Calculated properties

Task: estimate the r2SCAN result for a Cl dopant on a F site (Cl_F) (site 2 of 4) in BaBr2F8 (space group I-4) (1 in 32).
Answer: substitutional energy 1.88 eV

Task: estimate the LDA result for TaNb2Si2(100) surface (space group P4/mbm) (13.4 Å film).
Answer: density of electronic states g(E) within roughly 0.2 eV on either side of the Fermi level 0.591 states/eV per atom

Q: What does r2SCAN-L give for the neutral Nb vacancy (V_Nb) in SrNb6Sn6 (space group P6/mmm) (26-atom cell, from the pure elements) (remark: doubtful: it includes the strain energy of another functional's geometry)?
A: The energy of formation is 2.00 eV.

Q: What does PBEsol+D3(BJ) give for NpAl4(100) surface (space group Imma) (8.8 Å film) (remark: not the ground state; doubtful: it includes the strain energy of another functional's geometry)?
A: The surface formation energy is 1.97 J/m^2.

Task: estimate the PBEsol result for YB2C2 (space group I4/mcm).
Answer: mean atomic volume 10.0 A^3/atom

Task: estimate the r2SCAN result for Ge substituting for Si (site 4 of 6) in Si11C (space group P-4m2) (1 in 44).
Answer: substitutional energy 0.09 eV

Task: estimate the MS-PBEl result for Zr2Ta4Mo2Si3Ge (space group C2) (remark: doubtful: it includes the strain energy of another functional's geometry).
Answer: E_form -0.45 eV per atom

Q: What does PET-OMat-S+D3(BJ) (machine-learned potential) give for ordered SbSe1.5S0.5 (space group Cm)?
A: The bulk modulus is 31 GPa.

Q: What does HSE06 give for the (001) surface of Cs2CaF4 (space group I4/mmm) (7.4 Å film)?
A: The surface formation energy is 0.13 J/m^2.

Q: What does HSE06 give for ordered GeS0.375Se0.625 (space group P1)?
A: The calculated max. energy gap near EF is 1.530 eV and the calculated gap between the highest occupied and lowest unoccupied levels is 1.530 eV.

Q: What does PBEsol give for L12 FePd3(311) surface (5.8 Å film)?
A: The total magnetic moment per atom is 1.07 μB per atom.

Task: estimate the HISS result for the neutral Zn vacancy (V_Zn) (site 1 of 3) in Mg3CdZn3O7 (space group Cm) (28-atom cell) (remark: doubtful).
Answer: calculated max. energy gap near EF 1.451 eV

Q: What does WC give for YZr5Zn6 (space group Immm) (remark: doubtful: it includes the strain energy of another functional's geometry)?
A: The E_form is -0.25 eV per atom.

Q: What does SevenNet-0 (machine-learned potential) give for an Y dopant on a U site (Y_U) in USi3 (space group Pm-3m) (1 in 8)?
A: The substitutional energy is 0.66 eV.

Task: estimate the PET-OMat-S (machine-learned potential) result for an Ir dopant on a Si site (Ir_Si) in orthorhombic SiS2 (1 in 16) (remark: doubtful: it includes the strain energy of another functional's geometry).
Answer: substitutional energy 3.25 eV

Task: estimate the PET-OMAD-S (machine-learned potential) result for Au3InSb2(100) surface (space group I4/mmm) (5.9 Å film).
Answer: surface formation energy 0.64 J/m^2